{"compound": "Ni3Si (trinickel silicide)", "space_group": "Pm-3m", "system": "nitrogen at an interstitial site, under 1 bar each of NH3 and H2, if no compound forms", "method": "r2SCAN+rVV10 on rescaled r2SCAN geometries", "remark": "not checked against measurements", "log10 of the solubility in N atoms per host atom (100 °C)": -34.6, "log10 of the solubility in N atoms per host atom (400 °C)": -19.0, "log10 of the solubility in N atoms per host atom (800 °C)": -11.6}
{"compound": "V (vanadium)", "space_group": "Im-3m", "system": "N–vacancy complex, vacancies in equilibrium, under 1 bar each of NH3 and H2, if no compound forms", "method": "RPBE on rescaled r2SCAN geometries", "remark": "not checked against measurements; run without spin, though r2SCAN would give the crystal moments; a site further from the vacancy may bind it more", "log10 of the solubility in N atoms per host atom (100 °C)": -4.6}